| Crystal | Symmetry | Functional | Result |
|---|---|---|---|
| InGeO3 | C2/c | HSE06 | theoretical E_g 2.87 eV |
| HfAuZn | P63/mmc | r2SCAN | plasma energy 5.64 eV; rms band velocity at the Fermi level 6.39 ×10⁵ m/s; λ × ρ_0 10.4 ×10⁻¹⁶ Ω m²; min. plasma freq. 4.00 eV; maximum Drude plasma frequency 7.96 eV; best-axis ρλ 5.34 ×10⁻¹⁶ Ω m² |
| KB3SeO7 | P21/c | r2SCAN | theoretical smallest direct band-gap energy E_g,dir 4.98 eV |
| NaHoP2O7 | P21/c | r2SCAN | mean atomic volume 13.8 A^3/atom |
| Cu3In | I4/mmm | r2SCAN | mean Bader basin volume V_Bader of Cu 13.0 Å³; mean Bader basin volume V_Bader of In 16.1 Å³ |
| TlAuSe | Pmma | r²SCAN+rVV10 | thallium electric field gradient (V_zz) 15.8 ×10²¹ V/m²; asymmetry parameter of the electric field gradient at Tl 0.21; selenium electric field gradient (V_zz) -20.6 ×10²¹ V/m²; asymmetry parameter of the electric field gradient at Se 0.21 |
| HfZrCSb | P63mc | r2SCAN | DOS-weighted average of E − E_F over occupied Sb 5s states -9.94 eV; Sb 5p orbital occupancy per atom 3.5; DOS-weighted average of E − E_F over occupied Sb 5p states -3.44 eV |
| MgPd5Ga2 | I4/mmm | r2SCAN | Pd 4d orbital occupancy per atom 9.4; DOS-weighted average of E − E_F over occupied Pd 4d states -3.14 eV; Ga 4s orbital occupancy per atom 1.3; DOS-weighted average of E − E_F over occupied Ga 4s states -6.66 eV; Ga 4p orbital occupancy per atom 2.1; DOS-weighted average of E − E_F over occupied Ga 4p states -3.98 eV |